Calculated properties

Calculations on a surface Zr atom (bonded to 5 O; 0.9 Å below the surface's top heavy atom; one of 4 alike) of pristine (001) facet of m-ZrO2 with r²SCAN ΔSCF on r²SCAN+rVV10 geometries (remark: its lab check passed, but had no case like this; the surface is metastable, as it has a lower form; its calibration, in a metal, may not carry over; less sure for a transition metal in a compound) yield a Zr 3d5/2 BE (vs. E_vac, one-point calibration to experiment) of 187.20 eV.